HSE06 on r2SCAN geometries gives an O atom (bonded to 3 In and 1 Ga at 1.88 to 2.36 Å) (the higher in coupling of 2 such) in amorphous In-Ga oxide (In:Ga = 1:1) (defect-free, quenched sample 7) (remark: such values missed their lab check; a learned potential made the glass) a ¹⁷O C_Q of 4.04 MHz. r2SCAN with HSE06 band edges predicts that Ni at the Al position (Ni_Al) in ordered Ga₀.₂₅Al₀.₇₅P in No. 215 (an ordered alloy) (remark: this method missed its lab check on levels) has a zero-phonon line energy E_ZPL for capture of an electron by the defect with charge 0 of 1.31 eV, a relaxation energy for electron capture in charge state 0 of 0.20 eV, an average phonon energy ⟨ħω⟩ for electron trapping at a defect of charge 0 of 36 meV, a Huang–Rhys factor (lower bound) for electron capture in the 0 charge state of 5.6, a classical energy barrier to non-radiative electron capture by the defect in charge state 0 of 1.52 eV and a 300 K emission peak width (FWHM) for capture of a CBM electron by the 0 charge state of 0.26 eV. DFT-PBEsol gives the F adatom on the (110) surface of wolfram in No. 229 (unreconstructed, with the step along [1-11], on the vicinal (5 4 -1) surface with terraces 11.6 Å wide, one F per 8.2 Å of step, with F at the step, bonded to 2 W of the step's edge) a height relative to the unrelaxed step edge of 1.29 Å, a lateral offset from the unrelaxed step edge toward the lower terrace of 0.64 Å and a closest F-W contact of 2.10 Å. BEEF-vdW on rev-vdW-DF2 geometries gives an ordered monolayer of the alkene C9H10 (Ge-H* + R-CH=CH2 → Ge-CH2CH2R*, R = benzyl) on (100)-oriented germanium (2x1 reconstruction, each dimer atom passivated by one hydrogen atom) (3.13 molecules per nm², 2 per cell) (remark: this kind of calculation missed its lab check; such changes were mostly too negative) a coating-induced work function change Δφ from the vacuum level shift under flat-band conditions of -0.67 eV. HSE06 on r2SCAN geometries predicts that an In atom (bonded to 6 O at 2.10 to 2.39 Å) in amorphous multicomponent oxide with In, Ga and Zn cations in a mole ratio of 2:1:3 (defect-free, quenched sample 3) (remark: such values missed their lab check, which had only other elements; a learned potential made the glass) has a C_Q (e²qQ/h) of ¹¹⁵In of 148 MHz. r2SCAN+rVV10 predicts that the reaction O-H* + GeCl4 + MeNH2 → O-GeCl3* + MeNH2·HCl (first ligand exchange) on α-cristobalite SiO₂(101) surface with 4.9 single silanol groups/nm² (1.63 nm² cell) (remark: this method missed its lab check on barriers) has a ΔE‡ relative to the adsorbed reactants of 0.32 eV, a ΔE‡ relative to separated reactants of -1.09 eV, a back-reaction barrier from the surface-bound products of 0.86 eV and an overall ΔE‡ including the desorption step (greatest rise from any state to any that follows it) of 1.43 eV. optB88-vdW//rev-vdW-DF2 gives the reaction AlH3(N(CH3)3)* → AlH3* + N(CH3)3* on Al-terminated RuAl(100) precovered with 2.5 acac per nm² (1.61 nm² cell, acac: acetylacetonate) (remark: the same calculation in rev-vdW-DF2 missed its lab check on clean surfaces' barriers; the barrier may be too high, as the path starts above the reactants' lowest state) a transition-state energy relative to the adsorbed reactant of 0.99 eV and a TS energy vs. gas-phase reactant of -0.89 eV. LAK on r2SCAN geometries predicts that a Ga atom (bonded to 4 O; 2.72 Å from the defect) at an O vacancy holding one H (charge -1; as H on metal; the missing O was bonded to 2 Ga and 2 Zn; nearest metals Zn at 1.8 Å, Zn at 2.2 Å, Ga at 2.7 Å, Ga at 3.1 Å and Ga at 3.4 Å) in amorphous In-Ga-Zn oxide (In:Ga:Zn = 1:3:6) (remark: such values missed their lab check; a learned potential made the glass; it may ionize in a larger cell; metals trap two of the electrons, and in HSE06 such forms are almost never as stable as charge +1) has a ⁷¹Ga C_Q of -31.8 MHz.